amorphous multicomponent oxide with In, Ga and Zn cations in a mole ratio of 1:2:1, 18 In atoms, defect-free, quenched sample 1 by r²SCAN (remark: not checked against measurements; a learned potential made the glass) → standard deviation of per-atom In 1s binding-energy shifts in the initial-state approximation 0.39 eV, minimum initial-state ΔBE(In 1s) referenced to the average BE -0.62 eV, maximum initial-state In 1s CLS (site BE minus the atoms' mean BE) 0.89 eV
amorphous InGaZnO4 with a low mass density of 5.53 g cm⁻³, 24 In atoms, defect-free, quenched sample 7 by r²SCAN (remark: not checked against measurements; a learned potential made the glass) → standard deviation of per-atom In 1s binding-energy shifts in the initial-state approximation 0.26 eV, minimum initial-state ΔBE(In 1s) referenced to the average BE -0.48 eV, maximum initial-state In 1s CLS (site BE minus the atoms' mean BE) 0.47 eV
amorphous In-Zn-O with In:Zn = 1:1, 36 In atoms, defect-free, quenched sample 4 by r²SCAN (remark: not checked against measurements; a learned potential made the glass) → standard deviation of per-atom In 1s binding-energy shifts in the initial-state approximation 0.30 eV, minimum initial-state ΔBE(In 1s) referenced to the average BE -0.84 eV, maximum initial-state In 1s CLS (site BE minus the atoms' mean BE) 0.66 eV
amorphous In-Ga-Zn oxide (In:Ga:Zn = 2:1:1), 36 In atoms, defect-free, quenched sample 1 by r²SCAN (remark: not checked against measurements; a learned potential made the glass) → standard deviation of per-atom In 1s binding-energy shifts in the initial-state approximation 0.23 eV, minimum initial-state ΔBE(In 1s) referenced to the average BE -0.43 eV, maximum initial-state In 1s CLS (site BE minus the atoms' mean BE) 0.56 eV
amorphous In-Ga-Zn oxide (In:Ga:Zn = 1:1:2), 18 In atoms, defect-free, quenched sample 4 by r²SCAN (remark: not checked against measurements; a learned potential made the glass) → standard deviation of per-atom In 1s binding-energy shifts in the initial-state approximation 0.27 eV, minimum initial-state ΔBE(In 1s) referenced to the average BE -0.56 eV, maximum initial-state In 1s CLS (site BE minus the atoms' mean BE) 0.67 eV
amorphous multicomponent oxide with In, Ga and Zn cations in a mole ratio of 1:3:6, 7 In atoms, defect-free, quenched sample 2 by r²SCAN (remark: not checked against measurements; a learned potential made the glass) → standard deviation of per-atom In 1s binding-energy shifts in the initial-state approximation 0.19 eV, minimum initial-state ΔBE(In 1s) referenced to the average BE -0.34 eV, maximum initial-state In 1s CLS (site BE minus the atoms' mean BE) 0.28 eV
amorphous multicomponent oxide with In, Ga and Zn cations in a mole ratio of 10:1:1, 60 In atoms, defect-free, quenched sample 3 by r²SCAN (remark: not checked against measurements; a learned potential made the glass) → standard deviation of per-atom In 1s binding-energy shifts in the initial-state approximation 0.27 eV, minimum initial-state ΔBE(In 1s) referenced to the average BE -0.79 eV, maximum initial-state In 1s CLS (site BE minus the atoms' mean BE) 0.64 eV